Calculated properties

- Ta$_3$Ga$_2$B$_4$(001) surface [No. 71]: r2SCAN (remark: on (001), with the saddle 0.09 eV below the gas) dissociative adsorption barrier of gas-phase H$_2$O (r2SCAN) 0.00 eV
- Sr7Pt7GaAlF48 [P1]: r2SCAN0 computed minimum direct band gap 5.19 eV, calculated density 5.20 g/cm^3, formation energy ΔE$_{cp}$ relative to the most competing phases 51 meV/atom
- LiBeGaAs$_2$(112) surface [No. 115]: r2SCAN specific surface energy 0.7 J/m²
- MnTiN$_2$ [No. 129]: r2SCAN total magnetic moment per atom 0.0 μB per atom
- Ta2NiRhBe2 [Cmcm], (101) surface, no spin: r2SCAN specific surface energy 2.5 J/m²
- BaZn$_2$(AsO$_4$)$_2$ [No. 15]: r2SCAN formation energy from the elements -1.9 eV per atom
- Cs3TaTe4 [Pnma]: r2SCAN+rVV10 bulk modulus 13 GPa
- ThAu$_2$AlSi [No. 129]: r2SCAN bulk modulus 131 GPa
- BSe [No. 36]: r2SCAN+rVV10 mean atomic volume 17 Å3/atom
- CaMgBiI [No. 166]: r2SCAN+rVV10 shear modulus of elasticity 13 GPa, Young modulus 33 GPa
- Sr3Sc4Zn10 [P-6m2]: PBEsol formation energy from the elements -0.3 eV per atom
- Ti$_3$W$_4$C$_7$ [No. 194]: r2SCAN, from the Fermi surface direction-averaged plasma frequency 2.10 eV